Sr2CuSb (#225), in the Sr2AuSb lattice | PET-OMat-S (machine-learned potential) | longitudinal speed of sound in a polycrystal 3.387 km/s | transverse speed of sound in a polycrystal 1.945 km/s | elastic Debye temperature 204.5 K
Y2AuMg (#225) | PET-MAD-S 1.6 (machine-learned potential) | longitudinal speed of sound in a polycrystal 3.630 km/s | transverse speed of sound in a polycrystal 1.831 km/s | elastic Debye temperature 210.9 K
RbBaRhF6 (#216) | PET-MAD-S 1.6 (machine-learned potential) | longitudinal speed of sound in a polycrystal 3.767 km/s | transverse speed of sound in a polycrystal 2.062 km/s | elastic Debye temperature 274.0 K
TaMnPt6 (P4/mmm) | GGA-PBEsol | longitudinal speed of sound in a polycrystal 4.649 km/s | transverse speed of sound in a polycrystal 2.432 km/s | elastic Debye temperature 328.2 K
BaSrAgBi (F-43m) | PET-OMAD-S (machine-learned potential) | longitudinal speed of sound in a polycrystal 2.853 km/s | transverse speed of sound in a polycrystal 1.609 km/s | elastic Debye temperature 165.3 K
Al8P5As3 (#38) | GGA-PBEsol | longitudinal speed of sound in a polycrystal 6.924 km/s | transverse speed of sound in a polycrystal 3.866 km/s | elastic Debye temperature 462.1 K
NbIrSi (#216), in the NbIrGe lattice | PET-OMat-S (machine-learned potential) | longitudinal speed of sound in a polycrystal 5.649 km/s | transverse speed of sound in a polycrystal 3.003 km/s | elastic Debye temperature 379.1 K
Ta5Ti3 (#229) | PET-OMat-S (machine-learned potential) | longitudinal speed of sound in a polycrystal 3.797 km/s | transverse speed of sound in a polycrystal 1.332 km/s | elastic Debye temperature 172.8 K
TiIr7 (#225) | GFN1-xTB (tight binding) | longitudinal speed of sound in a polycrystal 4.322 km/s | transverse speed of sound in a polycrystal 2.561 km/s | elastic Debye temperature 342.8 K
TaFe2B (#63) | r²SCAN | longitudinal speed of sound in a polycrystal 6.074 km/s | transverse speed of sound in a polycrystal 3.577 km/s | elastic Debye temperature 529.0 K
RhCoZnAl (F-43m) | MACE-MPA-0 (machine-learned potential) | longitudinal speed of sound in a polycrystal 5.925 km/s | transverse speed of sound in a polycrystal 3.193 km/s | elastic Debye temperature 452.9 K
Pt3Pb7 (#229) | MACE-MPA-0 (machine-learned potential) | longitudinal speed of sound in a polycrystal 2.473 km/s | transverse speed of sound in a polycrystal 0.961 km/s | elastic Debye temperature 109.7 K
Cs2NaAsF6 (#225) | GGA-PBEsol | longitudinal speed of sound in a polycrystal 3.775 km/s
Rh2CoIn (#139) | GGA-PBEsol | longitudinal speed of sound in a polycrystal 4.928 km/s | transverse speed of sound in a polycrystal 2.163 km/s | elastic Debye temperature 299.5 K
CaPbGe2O6 (#225) | MACE-MPA-0 (machine-learned potential) | longitudinal speed of sound in a polycrystal 6.585 km/s | transverse speed of sound in a polycrystal 3.759 km/s | elastic Debye temperature 550.7 K
NiPt2Cu3 (Pmmm) | GGA-PBEsol | longitudinal speed of sound in a polycrystal 4.686 km/s | transverse speed of sound in a polycrystal 2.266 km/s | elastic Debye temperature 326.5 K
GaAlB2As4 (#1) | PET-OMat-S (machine-learned potential) | longitudinal speed of sound in a polycrystal 5.856 km/s | transverse speed of sound in a polycrystal 3.437 km/s | elastic Debye temperature 427.5 K
TiFeNi2 (#139) | GGA-PBEsol | longitudinal speed of sound in a polycrystal 6.413 km/s | transverse speed of sound in a polycrystal 3.464 km/s | elastic Debye temperature 509.9 K
Rh5Co (#164) | rVV10 | longitudinal speed of sound in a polycrystal 5.999 km/s | transverse speed of sound in a polycrystal 3.419 km/s | elastic Debye temperature 469.5 K
PdCo2Pt5Ni2 (#10) | r²SCAN | longitudinal speed of sound in a polycrystal 4.621 km/s | transverse speed of sound in a polycrystal 2.357 km/s | elastic Debye temperature 328.9 K
CaLaIn4 (#216) | MACE-MPA-0 (machine-learned potential) | longitudinal speed of sound in a polycrystal 3.189 km/s | transverse speed of sound in a polycrystal 1.770 km/s | elastic Debye temperature 194.0 K
MnReB8 (#10), in the MnFeB8 lattice | GGA-PBEsol | longitudinal speed of sound in a polycrystal 9.983 km/s | transverse speed of sound in a polycrystal 5.931 km/s | elastic Debye temperature 1019 K
Ba2WInO6 (#225) | PET-MAD-S 1.6 (machine-learned potential) | longitudinal speed of sound in a polycrystal 5.691 km/s | transverse speed of sound in a polycrystal 3.237 km/s | elastic Debye temperature 443.9 K
Ca3GeO5 (#215) | rigid-ion Morse (force field) | longitudinal speed of sound in a polycrystal 5.990 km/s | transverse speed of sound in a polycrystal 2.521 km/s | elastic Debye temperature 345.4 K
RuPtP (F-43m) | PET-OMat-S (machine-learned potential) | longitudinal speed of sound in a polycrystal 5.295 km/s | transverse speed of sound in a polycrystal 2.676 km/s | elastic Debye temperature 364.9 K
manganese dihydride (MnH2) (#225) | GGA-PBEsol | longitudinal speed of sound in a polycrystal 6.235 km/s | transverse speed of sound in a polycrystal 3.184 km/s | elastic Debye temperature 593.9 K
Cs2KNiF6 (Fm-3m) | PET-OMat-S (machine-learned potential) | longitudinal speed of sound in a polycrystal 3.483 km/s | transverse speed of sound in a polycrystal 1.822 km/s | elastic Debye temperature 227.5 K
Zr4Ni7Ge6 (#229) | PET-OMat-S (machine-learned potential) | longitudinal speed of sound in a polycrystal 5.395 km/s | transverse speed of sound in a polycrystal 2.743 km/s | elastic Debye temperature 373.5 K
cubic barium stannate, P = 2 GPa | GGA-PBEsol | longitudinal speed of sound in a polycrystal 6.365 km/s | transverse speed of sound in a polycrystal 3.722 km/s | elastic Debye temperature 510.8 K; vs experimental value: BaSnO3 (cubic, Pm-3m) at ambient pressure: longitudinal speed of sound 6373 m/s (ceramic, ultrasonic pulse-echo), transverse speed of sound 3333 m/s, or 3.333 km/s (single crystal, 298 K), Debye temperature 522 K (ceramic, from elastic constants)
MnGa2BiO8 (#65) | GGA-PBEsol | longitudinal speed of sound in a polycrystal 6.563 km/s | transverse speed of sound in a polycrystal 3.439 km/s | elastic Debye temperature 520.9 K
cubic antiperovskite Sr3SnO | optB88-vdW | longitudinal speed of sound in a polycrystal 4.583 km/s | transverse speed of sound in a polycrystal 2.844 km/s | elastic Debye temperature 310.4 K
Nb2MoNi (#225) | PET-OMat-S (machine-learned potential) | longitudinal speed of sound in a polycrystal 5.300 km/s | transverse speed of sound in a polycrystal 2.377 km/s | elastic Debye temperature 317.5 K